## CaCu4As2 (space group R-3m)
DFT-r2SCAN results
density: 6.65 g/cm³
energy above competing phases: 15 meV/atom
cohesive energy: 3.75 eV/atom
states at Fermi level: 0.19 per eV per atom

## Au4 Hg1 Tl2 (space group R-3m)
DFT-r2SCAN results
density: 14.58 g/cm³
cohesive energy: 2.62 eV/atom
states at Fermi level: 0.379 per eV per atom

## Mg1 P2 Zn2 (space group Pmn21)
DFT-r2SCAN results
density: 3.69 g/cm³
energy above competing phases: 33 meV/atom
cohesive energy: 2.74 eV/atom

## MgIn2Te4 (space group I-4)
r²SCAN+rVV10 results
density: 5.15 g/cm³
energy above competing phases: -11 meV/atom
cohesive energy: 3.05 eV/atom
experimental value: MgIn2Te4 (β-Cu2HgI4 type, I-42m): density = 5.39 g/cm³

## Ca5 Na2 O5 (space group I4/mmm)
DFT-r2SCAN results
density: 2.67 g/cm³
energy above competing phases: 91 meV/atom
cohesive energy: 4.82 eV/atom
states at Fermi level: 0.10 per eV per atom

## Au3 Hg2 Pd1 Tl1 (space group R-3m)
DFT-PBE results
density: 14.40 g/cm³
energy above competing phases: 85 meV/atom
cohesive energy: 2.16 eV/atom
states at Fermi level: 0.41 per eV per atom

## As1 Cs1 K1 P2 (space group Fmmm)
r²SCAN+rVV10 results
density: 3.11 g/cm³
energy above competing phases: 26 meV/atom
cohesive energy: 2.93 eV/atom

## Ag2 O8 Sr5 (space group I4/mmm)
DFT-r2SCAN results
density: 5.78 g/cm³
energy above competing phases: -12 meV/atom
cohesive energy: 4.62 eV/atom